Y2Cu2Sn3 (Cmcm) was studied in r2SCAN meta-GGA, where its mean atoms-in-molecules (AIM) charge on Y equals 1.59 e, its mean atoms-in-molecules (AIM) charge on Cu equals -0.35 e and its mean atoms-in-molecules (AIM) charge on Sn equals -0.82 e.

Ni3PtAl4 (R3) was studied in r2SCAN meta-GGA, where its incompressibility equals 178 GPa.

delafossite-type NdCuO2 was studied in r2SCAN meta-GGA, where its average Bader volume of Nd equals 17.4 Å³, its average Bader volume of Cu equals 21.3 Å³ and its average Bader volume of O equals 15.1 Å³.

Na2BaPtH8 (#164) was studied in r2SCAN meta-GGA, where its energy spacing of the two uppermost valence bands equals 2.15 eV.

Within r2SCAN meta-GGA, Ag2ZnGa (P4/mmm) is found to have an unscreened Drude plasma frequency ħω_p of 8.02 eV, a lowest unscreened intraband plasma energy over electric-field directions of 7.60 eV, an energy of the lowest-lying plasmon of 11.32 eV, a −ε_1/ε_2 at 633 nm of 0.96, a fraction of incident sunlight absorbed by an opaque specimen of 21 % and a daylight transmittance of a 10 nm film of 19 %.

AgGa2 (#164) was studied in r2SCAN meta-GGA, where its computed energy gap equals 0.00 eV.

MnPtO4 (#14) was studied in r2SCAN+U, where its E_above_hull equals 6 meV per atom, its mass per unit volume equals 8.70 g/cm3 and its SOC-corrected formation energy equals -1.289 eV/atom.

BaCdB2O5 (#5) was studied in r2SCAN meta-GGA, where its atomic volume equals 13.8 Å³/atom.

Na2TlTiCl6 (#1) was studied in r2SCAN+U+rVV10, where its magnetisation μ_0M equals 0.045 T.

Within r2SCAN meta-GGA, YBiRu2O7 (Imma) is found to have a K/G of 2.15, a speed of longitudinal sound waves of 6.35 km s⁻¹, a transverse wave speed c_T of 3.41 km s⁻¹, an average sound velocity of 3.80 km s⁻¹, a T_Debye of 492 K and a minimum lattice thermal conductivity κ_min of 1.4 W/mK.

Within r2SCAN+U, PbCuF4 (#140) is found to have a mean atoms-in-molecules (AIM) charge on Pb of 1.65 e, a mean atoms-in-molecules (AIM) charge on Cu of 1.40 e and a mean atoms-in-molecules (AIM) charge on F of -0.76 e.

Within HSE06 hybrid DFT, CsKCoBr4 (#11) is found to have a maximum absolute site-projected moment within Co spheres of 2.59 Bohr magnetons.